Simulation summary

crystal, symmetry, case, functional, remark, result
BaS2O7, No. 2, hydrogen interstitial, r²SCAN with HSE06 band edges, -, transition level above valence band (+1/-1) 2.90 eV; transition level below conduction band (+1/-1) 4.12 eV
barium magnesium antimonide (BaMg2Sb2), No. 164, lithium-on-magnesium substitution, r²SCAN+rVV10 with HSE06 band edges, -, transition level above valence band (0/-1) 0.03 eV; transition level below conduction band (0/-1) 1.33 eV
C, No. 227, substitutional arsenic impurity paired with a substitutional tin impurity, HSE06, As_C–Sn_C(0) may not be converged; As_C–Sn_C(-1) may not be converged; at or just beyond a band edge in HSE06, transition level above valence band (0/-1) 5.30 eV; transition level below conduction band (0/-1) 0.01 eV
K2AgSb3O9, No. 201, "nitrogen-on-oxygen substitution, site 24h at 0.04 0.09 0.75", DD-RSH-CAM, -, transition level above valence band (+1/0) 0.72 eV; transition level below conduction band (+1/0) 4.18 eV; transition level above valence band (0/-1) 3.24 eV; transition level below conduction band (0/-1) 1.67 eV